Compound  Space group  Method  Modulus of elasticity in shear [GPa]  Elastic modulus [GPa]
Ba3Si2O7  C2/c  r2SCAN meta-GGA  29  76
Ba2AlNbO6 (barium aluminum niobate)  P-3m1  r2SCAN meta-GGA  89  224
Zr5U4C9  C2/m  r2SCAN meta-GGA  123  300
IrSr3O6  Ia-3  r2SCAN+rVV10  40  105